Compound; Symmetry; System; Theory; Result
magnesium acetylide; No. 136; +1.5% equibiaxial strain in (110), other strain components zero; r2SCAN50; calculated minimum direct energy gap 6.687 eV
La4PdO8; Cmmm; -; GW (G₀W₀@r2SCAN); calculated minimum direct energy gap 3.177 eV
GaIn2SSe2; No. 156; at a pressure of 0.5 GPa; r2SCAN+D3(BJ); calculated minimum direct energy gap 0.973 eV
tin(IV) fluoride; No. 15; -; LC-ωPBE; calculated minimum direct energy gap 10.54 eV
C6H3F5O3Se; No. 2; at a pressure of 1.5 GPa; DD-r2SCANH; calculated minimum direct energy gap 6.441 eV
ordered In1.5Al0.5O3; No. 146; at a pressure of 9 GPa; WC; calculated minimum direct energy gap 2.099 eV
BaHfO6Sn2; No. 99; -; PBEsol; calculated minimum direct energy gap 2.784 eV
Al2GeIn2MgO8; No. 8; -; HSE06; calculated minimum direct energy gap 3.843 eV
Al2As3B4N3; No. 38; -; HSE06+D3(BJ); "calculated minimum direct energy gap 1.438 eV; hole eff. mass (directional harmonic avg.) 0.415 m₀"
MoO8V2; No. 35; ε_[100] = -0.75%, uniaxial; HSE06; calculated minimum direct energy gap 2.590 eV
Ca2CdO6U; No. 225; -; PBE0-1/3; calculated minimum direct energy gap 5.333 eV
C6H15N3O7; No. 4; at a pressure of 1 GPa; HSE06+D3(BJ); calculated minimum direct energy gap 5.493 eV